First-principles data

We ran r²SCAN+U shifted to the HSE06 gap on Li$_4$MnNbO$_{12}$W$_2$ (space group P1) and found that its n at 589 nm along the indicatrix axis 14° from the crystallographic c axis is 2.24, its 589 nm refractive index along an indicatrix axis inclined at 17° to a is 2.35 and its refractive index n for 589 nm light polarised nearly perpendicular to (010) is 2.36.
We ran r2SCAN meta-GGA on Hf3ZrCo (space group Cmmm) and found that its ⟨V$_{Bader}$⟩(Hf) is 20.0 Å3, its ⟨V$_{Bader}$⟩(Zr) is 20.1 Å3 and its ⟨V$_{Bader}$⟩(Co) is 20.2 Å3.
When Al$_2$Ni$_9$Ti (space group P4/mmm) is calculated with r2SCAN meta-GGA, the unscreened Drude ħω_p is 2.88 eV, the minimum unscreened ħω_p over polarizations is 2.54 eV, the first (lowest) plasmon energy is 13.78 eV, the localised surface plasmon Q factor (−ε$_1$/ε$_2$) for 633 nm light is 0.36, the solar absorptance α$_s$ (opaque) is 35 % and the visible light transmittance of a 10 nm film is 16 %.
When AgAu$_2$In$_2$ (space group P4/mbm) is calculated with r2SCAN meta-GGA, the Re ε$_r$ at 633 nm wavelength is -25 and the absorptive part ε$_2$ of the complex permittivity for 633 nm light is 16.
When As$_4$HfSr$_2$Zr (space group P2/m) is calculated with r2SCAN meta-GGA, the unscreened Drude ħω_p is 1.68 eV, the minimum unscreened ħω_p over polarizations is 1.44 eV, the first (lowest) plasmon energy is 15.39 eV, the solar absorptance α$_s$ (opaque) is 59 %, the visible light transmittance of a 10 nm film is 42 % and the width of the energy range where the principal components of Re ε differ in sign is 0.00 eV.
When FeS$_3$TlV (space group P2$_1$/m) is calculated with r2SCAN meta-GGA, the minimum Fe–S interatomic distance is 2.20 Å, the minimum V–S interatomic distance is 2.45 Å and the minimum Tl–S interatomic distance is 2.99 Å.
When O$_6$RuSr$_2$Tl (space group C2/m) is calculated with HSE06 hybrid DFT, the calculated smallest direct gap is 1.91 eV.
When CeS$_6$Y$_3$ (space group P2$_1$/m) is calculated with r2SCAN meta-GGA, the modulus of rigidity is 33.5 GPa, the Young modulus is 87.4 GPa, the ν is 0.30, the mass per unit volume is 4.16 g/cc, the bulk modulus (K) is 73.8 GPa and the universal elastic anisotropy index is 0.39.
We ran r2SCAN meta-GGA on Ga$_2$TiV$_3$ (space group C2/m) and found that its avg. Bader charge (Ti) is 0.98 e, its avg. Bader charge (V) is 0.32 e and its avg. Bader charge (Ga) is -0.97 e.
When Ag$_2$Ga$_2$Sr (space group I4/mmm) is calculated with r2SCAN meta-GGA, the ⟨V$_{Bader}$⟩(Sr) is 19.6 Å3, the ⟨V$_{Bader}$⟩(Ag) is 23.7 Å3 and the ⟨V$_{Bader}$⟩(Ga) is 21.2 Å3.
When Ca$_4$In$_3$Sn (space group P4/mmm) is calculated with r2SCAN meta-GGA, the number of 5p electrons per tin atom in filled states is 3.5 and the band center ε_5p − E$_F$ of occupied Sn states is -2.04 eV.
We ran r²SCAN+rVV10 on CsNbNiSe$_3$ (space group P2$_1$/m) and found that its volume per atom is 25 Å3/atom.
We ran r²SCAN+U+rVV10 on CdCl$_9$Mn$_2$Rb$_3$ (space group P$\bar{3}$m1) and found that its number of 4p electrons per rubidium atom in filled states is 6.0, its barycentre of the filled part of the Rb 4p band referenced to the valence band edge E$_v$ is -9.15 eV, its number of 4d electrons per cadmium atom in filled states is 10, its barycentre of the filled part of the Cd 4d band referenced to the valence band edge E$_v$ is -7.17 eV, its number of 3d electrons per manganese atom in filled states is 5.2 and its barycentre of the filled part of the Mn 3d band referenced to the valence band edge E$_v$ is -2.57 eV.
We ran r²SCAN shifted to the HSE06 gap on CHf$_2$N$_4$ (space group P$\bar{3}$m1) and found that its real part of the refractive index at 589 nm with the electric field perpendicular to c is 2.34 and its n$_c$(589 nm) is 2.72.
When CeHf$_3$O$_8$ (space group P$\bar{1}$) is calculated with r2SCAN meta-GGA, the main component V$_{zz}$ of the EFG tensor at Ce is 14.9 ×10²¹ V/m² and the EFG asymmetry parameter η at the Ce site is 0.22.
When C$_6$H$_{18}$FeHgN$_4$S$_5$Sb$_2$ (space group P$\bar{1}$) is calculated with r²SCAN+rVV10, the calculated smallest direct gap is 1.03 eV and the calculated SOC-corrected band gap is 1.03 eV.
We ran r²SCAN+rVV10 on HgTe$_2$Y (space group P$\bar{1}$) and found that its number of 4d electrons per yttrium atom in filled states is 1.9, its number of 5d electrons per mercury atom in filled states is 9.9, its barycentre of the filled part of the Hg 5d band referenced to the valence band edge E$_v$ is -6.57 eV, its number of 5s electrons per tellurium atom in filled states is 1.8, its barycentre of the filled part of the Te 5s band referenced to the valence band edge E$_v$ is -10.71 eV and its number of 5p electrons per tellurium atom in filled states is 4.7.
We ran r2SCAN meta-GGA on LuNpO$_6$Ra$_2$ (space group Fm$\bar{3}$m) and found that its Np spin moment magnitude (with SOC) is 1.69 μ_B.
When Ca$_2$GeO$_4$ (space group P2$_1$/c) is calculated with r2SCAN meta-GGA, the bulk modulus B is 101 GPa.
We ran r2SCAN meta-GGA on ThSe (space group Pm-3m) and found that its Re ε$_r$ at 633 nm wavelength is -4.5 and its absorptive part ε$_2$ of the complex permittivity for 633 nm light is 11.
When Br$_6$HgMnRb$_2$ (space group C2/m) is calculated with r²SCAN+U+rVV10 shifted to the HSE06 gap, the n$_b$(589 nm) is 2.13, the index of refraction at 589 nm almost perpendicular to the ab-plane is 2.21 and the 589 nm refractive index along an indicatrix axis inclined at 9° to a is 2.22.
When Cu$_2$Mg$_4$Zn$_3$ (space group C2/m) is calculated with r2SCAN meta-GGA, the ħω_p is 6.40 eV, the Fermi-surface rms average of v$_F$ is 9.87 ×10⁵ m/s, the figure of merit ρ$_{0λ}$ is 12.7 ×10⁻¹⁶ Ω m², the smallest principal plasma frequency is 5.52 eV, the maximum plasma frequency is 7.57 eV and the resistivity–mean free path product along the best axis is 9.40 ×10⁻¹⁶ Ω m².
When Fe$_3$O$_{24}$P$_6$Sb$_2$Ti (space group P1) is calculated with r²SCAN+U, the hull distance is 52 meV per atom, the mass per unit volume is 3.59 g/cc and the heat of formation with spin-orbit effects included is -2.257 eV per atom.
We ran r2SCAN meta-GGA on EuIO$_9$V$_2$ (space group Pbcm) and found that its magnetic moment on the europium atom is 5.97 μ_B.
We ran r²SCAN+U on BaCo$_2$O$_{14}$P$_4$ (space group P$\bar{1}$) and found that its avg. Bader charge (Ba) is 1.72 e, its avg. Bader charge (Co) is 1.90 e, its avg. Bader charge (P) is 3.88 e and its avg. Bader charge (O) is -1.50 e.
We ran r2SCAN meta-GGA on CoFeY (space group Imma) and found that its unscreened Drude ħω_p is 3.46 eV, its minimum unscreened ħω_p over polarizations is 3.27 eV, its first (lowest) plasmon energy is 13.99 eV, its localised surface plasmon Q factor (−ε$_1$/ε$_2$) for 633 nm light is 0.12, its solar absorptance α$_s$ (opaque) is 41 % and its visible light transmittance of a 10 nm film is 21 %.
We ran r2SCAN meta-GGA on Sr2MgRh2 (space group P4/mbm) and found that its main component V$_{zz}$ of the EFG tensor at Sr is -8.92 ×10²¹ V/m², its EFG asymmetry parameter η at the Sr site is 0.12, its magnitude of C$_Q$(Sr) is 65.8 MHz, its highest zero-field quadrupole resonance frequency of the Sr nuclei is 11.0 MHz, its main component V$_{zz}$ of the EFG tensor at Mg is 2.63 ×10²¹ V/m² and its EFG asymmetry parameter η at the Mg site is 0.00.
We ran r2SCAN meta-GGA on La3InB (space group Pm-3m) and found that its abs. cross section per particle volume (small sphere in water, 400–700 nm) is 20 μm²/μm³ and its abs. cross section per particle volume (small sphere in water, 700–1350 nm) is 6.7 μm²/μm³.
When Ba$_2$NiRh$_3$Sn$_4$ (space group P$\bar{4}$m2) is calculated with r2SCAN meta-GGA, the minimum Ni–Sn interatomic distance is 2.63 Å, the minimum Rh–Sn interatomic distance is 2.63 Å and the minimum Ba–Ni interatomic distance is 3.47 Å.
We ran r2SCAN meta-GGA on Fe$_3$Nb$_2$Zn (space group P6$_3$/mmc) and found that its reflectance at a wavelength of 450 nm is 58 %, its reflectance at a wavelength of 550 nm is 57 %, its reflectance at a wavelength of 633 nm is 61 % and its reflectance at a wavelength of 650 nm is 61 %.
We ran r2SCAN meta-GGA on Bi$_7$Li$_3$S$_{12}$ (space group C2/m) and found that its hull distance is 1 meV per atom, its crystal binding energy relative to isolated atoms is 3.21 eV per atom, its mass per unit volume is 5.90 g/cc and its heat of formation with spin-orbit effects included is -0.556 eV per atom.
We ran r2SCAN meta-GGA on O$_8$Rb$_3$Se$_2$ (space group C2) and found that its minimum Se–O interatomic distance is 1.63 Å and its minimum Rb–O interatomic distance is 2.86 Å.